formula; space group; theory; result
AgZn2GaO4; I-42m; r2SCAN meta-GGA; mean longitudinal polar phonon 60 meV
Sr3Lu4O9; R3, No. 146; r2SCAN meta-GGA; "strongest Raman line 367 cm-1; strongest Raman line percent of area 15; strongest Raman line efficiency 22 ×10⁻⁹ per cm per sr; total Raman efficiency 150 ×10⁻⁹ per cm per sr; mean electronic permittivity 3.73"